{"compound": "InGaZnO4 in a low-density amorphous state at 5.24 g/cm³", "system": "O atom (neighbours Zn at 1.90 Å (which has 3 O), Zn at 1.90 Å (3 O), Zn at 1.95 Å (4 O); 2.81 Å from the defect) at an O vacancy holding one H (charge +1; as H on metal; the missing O was bonded to 1 In and 2 Zn; nearest metals In at 1.9 Å, Zn at 2.2 Å, Zn at 2.3 Å, Zn at 3.3 Å and In at 4.1 Å)", "method": "r2SCAN", "remark": "such values missed their lab check; a learned potential made the glass; includes a lasting rearrangement of the glass", "¹⁷O quadrupole coupling C_Q (eQV_zz/h) [MHz]": 5.24, "quadrupolar asymmetry parameter η_Q": 0.51}